DFT results

Compound; Case; Method; Remark; Average cation Bader charge in cation layer 7 (counted from the surface with the higher vacuum level) [e]; Average cation Bader charge in cation layer 8 (counted from the surface with the higher vacuum level) [e]
a free-standing (110) film of 8 cation layers cut from monoclinic (P21/c) Hf0.5Zr0.5O2; Hf and Zr in alternate planes, 1×2 cell, bare; r2SCAN+rVV10; not checked against measurements; 2.64; 2.58
substrate-free ZrO2 film 8 cation layers thick, cut parallel to the (100) plane of the tetragonal P42/nmc crystal; indexed on a 3.6 × 3.6 × 5.2 Å cell, with 1 NH3 taken up on each face per 37 Å² cell; r2SCAN+rVV10; "not checked against measurements; it may have no barrier to the lower form; sensitive to the arrangement of H; only metastable"; 2.69; 2.62
a free-standing (112) film of 8 cation layers cut from tetragonal (P42/nmc) HfO2; indexed on a 3.6 × 3.6 × 5.2 Å cell, with 1 × (O added as a peroxide) on each face per 36 Å² cell; r2SCAN+rVV10; not checked against measurements; 2.64; 2.61